Simulation summary

[r2SCAN meta-GGA] MoO3 (Pm-3m), neutral Mo interstitial, 32-atom cell: average DOS within approximately ±0.4 eV of the Fermi level = 0.372 states/eV per atom
[PBE+D3(BJ)] ordered InSe0.5S0.5 (P3m1), cadmium substituting for indium (Cd_In) (site 3 of 4), 1/16 substitution: lattice constant a = 3.978 angstrom, cell length c = 16.03 angstrom, average distance from the dopant site to its 4 nearest neighbors = 2.669 angstrom, change in average atomic volume = -0.907 %
[optB86b-vdW] Bi3Ga4Sb (I4mm), sulfur substituting for bismuth (S_Bi) (site 2 of 2), 1/12 substitution (remark: doubtful: it includes the strain energy of another functional's geometry): ΔE_sub = -0.86 eV
[PW91] Ag4LaLi3 (Im-3m): ΔH_f = -0.07 eV/atom
[MACE-MPA-0 (machine-learned potential)] Ti2Pb2Ca3SrO12 (P-4): volume = 13.2 Å3/atom
[GGA-PBE] Ta2BaO6 (Pbam) (remark: doubtful: it includes the strain energy of another functional's geometry): ΔH_f = -3.10 eV/atom
[PET-OMat-S (machine-learned potential)] CuNi2 (P-3m1), (11-20) facet, 3.8 Å thick film: specific surface energy = 2.22 J/m²
[GGA-PBE] zinc-blende SiGe (F-43m), neutral Si-on-Ge antisite, 32-atom cell: average outward displacement of the defect's nearest neighbors = -0.042 angstrom, largest displacement magnitude among host-lattice atoms = 0.042 angstrom